{"compound": "PrCuGe2", "space_group": "Cmcm", "method": "r²SCAN", "Drude plasma energy ħΩ_p [eV]": 3.58, "√⟨v_F²⟩ [×10⁵ m/s]": 6.61, "ρ_0 × λ [×10⁻¹⁶ Ω m²]": 27.8, "min. plasma freq. [eV]": 2.75, "maximum plasma frequency [eV]": 4.05, "ρ_0λ along the best axis [×10⁻¹⁶ Ω m²]": 22.4}
{"compound": "TiCo3Ga2", "space_group": "P4/mmm, no. 123", "method": "r²SCAN", "Drude plasma energy ħΩ_p [eV]": 3.69, "√⟨v_F²⟩ [×10⁵ m/s]": 4.76, "ρ_0 × λ [×10⁻¹⁶ Ω m²]": 17.8, "min. plasma freq. [eV]": 1.18, "maximum plasma frequency [eV]": 4.45, "ρ_0λ along the best axis [×10⁻¹⁶ Ω m²]": 12.4}
{"compound": "Ti3Ta4W2", "space_group": "P-1", "method": "r²SCAN", "Drude plasma energy ħΩ_p [eV]": 3.38, "√⟨v_F²⟩ [×10⁵ m/s]": 2.61, "ρ_0 × λ [×10⁻¹⁶ Ω m²]": 12.5, "min. plasma freq. [eV]": 3.07, "maximum plasma frequency [eV]": 3.74, "ρ_0λ along the best axis [×10⁻¹⁶ Ω m²]": 10.5}
{"compound": "FrAmS2", "space_group": "R-3m, no. 166", "method": "r²SCAN+rVV10", "Drude plasma energy ħΩ_p [eV]": 1.25, "√⟨v_F²⟩ [×10⁵ m/s]": 1.71, "ρ_0 × λ [×10⁻¹⁶ Ω m²]": 63.5, "min. plasma freq. [eV]": 0.36, "maximum plasma frequency [eV]": 1.51, "ρ_0λ along the best axis [×10⁻¹⁶ Ω m²]": 44.9}
{"compound": "CuAu3Zn6", "space_group": "P21/m", "method": "r²SCAN", "Drude plasma energy ħΩ_p [eV]": 7.25, "√⟨v_F²⟩ [×10⁵ m/s]": 11.0, "ρ_0 × λ [×10⁻¹⁶ Ω m²]": 10.8, "min. plasma freq. [eV]": 6.63, "maximum plasma frequency [eV]": 7.98, "ρ_0λ along the best axis [×10⁻¹⁶ Ω m²]": 9.16}
{"compound": "YMgPt2Zn2", "space_group": "P-3m1, no. 164", "method": "r²SCAN", "Drude plasma energy ħΩ_p [eV]": 5.43, "√⟨v_F²⟩ [×10⁵ m/s]": 7.68, "ρ_0 × λ [×10⁻¹⁶ Ω m²]": 14.0, "min. plasma freq. [eV]": 4.08, "maximum plasma frequency [eV]": 6.00, "ρ_0λ along the best axis [×10⁻¹⁶ Ω m²]": 11.5}
{"compound": "Sc4NbCo5", "space_group": "P4/mmm", "method": "r²SCAN", "Drude plasma energy ħΩ_p [eV]": 2.69, "√⟨v_F²⟩ [×10⁵ m/s]": 3.12, "ρ_0 × λ [×10⁻¹⁶ Ω m²]": 24.0, "min. plasma freq. [eV]": 1.36, "maximum plasma frequency [eV]": 3.15, "ρ_0λ along the best axis [×10⁻¹⁶ Ω m²]": 17.6}
{"compound": "La2Pd5Si3", "space_group": "Cmc21, no. 36", "method": "r²SCAN", "Drude plasma energy ħΩ_p [eV]": 2.68, "√⟨v_F²⟩ [×10⁵ m/s]": 3.04, "ρ_0 × λ [×10⁻¹⁶ Ω m²]": 22.7, "min. plasma freq. [eV]": 1.91, "maximum plasma frequency [eV]": 3.56, "ρ_0λ along the best axis [×10⁻¹⁶ Ω m²]": 13.8}
{"compound": "Rh2PdZn9", "space_group": "P4/mmm, no. 123", "method": "r²SCAN", "Drude plasma energy ħΩ_p [eV]": 5.77, "√⟨v_F²⟩ [×10⁵ m/s]": 7.09, "ρ_0 × λ [×10⁻¹⁶ Ω m²]": 11.0, "min. plasma freq. [eV]": 5.06, "maximum plasma frequency [eV]": 6.09, "ρ_0λ along the best axis [×10⁻¹⁶ Ω m²]": 9.92}
{"compound": "BaRu4As12", "space_group": "Im-3, no. 204", "method": "r²SCAN", "Drude plasma energy ħΩ_p [eV]": 1.55, "√⟨v_F²⟩ [×10⁵ m/s]": 3.04, "ρ_0 × λ [×10⁻¹⁶ Ω m²]": 66.5}
{"compound": "RbAgI3", "space_group": "Cmc21, no. 36", "method": "r²SCAN+rVV10", "Drude plasma energy ħΩ_p [eV]": 2.94, "√⟨v_F²⟩ [×10⁵ m/s]": 11.5, "ρ_0 × λ [×10⁻¹⁶ Ω m²]": 65.2, "min. plasma freq. [eV]": 0.10, "maximum plasma frequency [eV]": 5.09, "ρ_0λ along the best axis [×10⁻¹⁶ Ω m²]": 21.8}
{"compound": "LaNiSi2", "space_group": "Cmcm", "method": "r²SCAN", "Drude plasma energy ħΩ_p [eV]": 4.23, "√⟨v_F²⟩ [×10⁵ m/s]": 5.35, "ρ_0 × λ [×10⁻¹⁶ Ω m²]": 15.8, "min. plasma freq. [eV]": 3.19, "maximum plasma frequency [eV]": 4.85, "ρ_0λ along the best axis [×10⁻¹⁶ Ω m²]": 12.1}
{"compound": "NbRu5Ga4", "space_group": "P4/mmm, no. 123", "method": "r²SCAN", "Drude plasma energy ħΩ_p [eV]": 4.99, "√⟨v_F²⟩ [×10⁵ m/s]": 4.84, "ρ_0 × λ [×10⁻¹⁶ Ω m²]": 12.3, "min. plasma freq. [eV]": 2.73, "maximum plasma frequency [eV]": 5.80, "ρ_0λ along the best axis [×10⁻¹⁶ Ω m²]": 9.19}
{"compound": "Ca2Zn2Al3", "space_group": "C2/m, no. 12", "method": "r²SCAN", "Drude plasma energy ħΩ_p [eV]": 4.60, "√⟨v_F²⟩ [×10⁵ m/s]": 6.11, "ρ_0 × λ [×10⁻¹⁶ Ω m²]": 15.3, "min. plasma freq. [eV]": 4.05, "maximum plasma frequency [eV]": 5.07, "ρ_0λ along the best axis [×10⁻¹⁶ Ω m²]": 12.3}
{"compound": "Fe4Ni5Rh2", "space_group": "P-1, no. 2", "method": "r²SCAN", "Drude plasma energy ħΩ_p [eV]": 4.61, "√⟨v_F²⟩ [×10⁵ m/s]": 3.69, "ρ_0 × λ [×10⁻¹⁶ Ω m²]": 12.3, "min. plasma freq. [eV]": 4.47, "maximum plasma frequency [eV]": 4.80, "ρ_0λ along the best axis [×10⁻¹⁶ Ω m²]": 10.6}
{"compound": "Y2MnAg", "space_group": "P4/mmm, no. 123", "method": "r²SCAN", "Drude plasma energy ħΩ_p [eV]": 4.35, "√⟨v_F²⟩ [×10⁵ m/s]": 4.66, "ρ_0 × λ [×10⁻¹⁶ Ω m²]": 13.5, "min. plasma freq. [eV]": 4.28, "maximum plasma frequency [eV]": 4.47, "ρ_0λ along the best axis [×10⁻¹⁶ Ω m²]": 11.9}
{"compound": "Ag5SiTe6", "space_group": "C2/m, no. 12", "method": "r²SCAN+rVV10", "Drude plasma energy ħΩ_p [eV]": 3.41, "√⟨v_F²⟩ [×10⁵ m/s]": 4.96, "ρ_0 × λ [×10⁻¹⁶ Ω m²]": 22.0, "min. plasma freq. [eV]": 3.16, "maximum plasma frequency [eV]": 3.56, "ρ_0λ along the best axis [×10⁻¹⁶ Ω m²]": 20.4}
{"compound": "CsCo2P6O18", "space_group": "C2/m", "method": "r²SCAN+U", "Drude plasma energy ħΩ_p [eV]": 0.55, "√⟨v_F²⟩ [×10⁵ m/s]": 0.91, "ρ_0 × λ [×10⁻¹⁶ Ω m²]": 149, "min. plasma freq. [eV]": 0.03, "maximum plasma frequency [eV]": 0.96, "ρ_0λ along the best axis [×10⁻¹⁶ Ω m²]": 49.9}
{"compound": "YCo6As4", "space_group": "P-6m2, no. 187", "method": "r²SCAN", "Drude plasma energy ħΩ_p [eV]": 1.55, "√⟨v_F²⟩ [×10⁵ m/s]": 1.71, "ρ_0 × λ [×10⁻¹⁶ Ω m²]": 39.5, "min. plasma freq. [eV]": 0.97, "maximum plasma frequency [eV]": 2.30, "ρ_0λ along the best axis [×10⁻¹⁶ Ω m²]": 18.9}
{"compound": "Zr2V3Rh", "space_group": "R-3m, no. 166", "method": "r²SCAN", "Drude plasma energy ħΩ_p [eV]": 2.95, "√⟨v_F²⟩ [×10⁵ m/s]": 3.49, "ρ_0 × λ [×10⁻¹⁶ Ω m²]": 20.8, "min. plasma freq. [eV]": 2.82, "maximum plasma frequency [eV]": 3.20, "ρ_0λ along the best axis [×10⁻¹⁶ Ω m²]": 17.2}
{"compound": "Mo2CoRh5", "space_group": "Amm2, no. 38", "method": "r²SCAN", "Drude plasma energy ħΩ_p [eV]": 2.72, "√⟨v_F²⟩ [×10⁵ m/s]": 2.27, "ρ_0 × λ [×10⁻¹⁶ Ω m²]": 18.7, "min. plasma freq. [eV]": 2.32, "maximum plasma frequency [eV]": 3.13, "ρ_0λ along the best axis [×10⁻¹⁶ Ω m²]": 14.5}
{"compound": "LaPtZn", "space_group": "Pnma, no. 62", "method": "r²SCAN", "Drude plasma energy ħΩ_p [eV]": 3.59, "√⟨v_F²⟩ [×10⁵ m/s]": 3.98, "ρ_0 × λ [×10⁻¹⁶ Ω m²]": 16.4, "min. plasma freq. [eV]": 2.48, "maximum plasma frequency [eV]": 4.44, "ρ_0λ along the best axis [×10⁻¹⁶ Ω m²]": 10.9}
{"compound": "AlV2Te4", "space_group": "Fd-3m", "method": "r²SCAN+rVV10", "Drude plasma energy ħΩ_p [eV]": 0.51, "√⟨v_F²⟩ [×10⁵ m/s]": 1.19, "ρ_0 × λ [×10⁻¹⁶ Ω m²]": 277, "current spin polarisation P [%]": 100}
{"compound": "NiZr6N3", "space_group": "P21/m, no. 11", "method": "r²SCAN", "Drude plasma energy ħΩ_p [eV]": 2.23, "√⟨v_F²⟩ [×10⁵ m/s]": 2.46, "ρ_0 × λ [×10⁻¹⁶ Ω m²]": 27.0, "min. plasma freq. [eV]": 1.54, "maximum plasma frequency [eV]": 3.00, "ρ_0λ along the best axis [×10⁻¹⁶ Ω m²]": 16.1}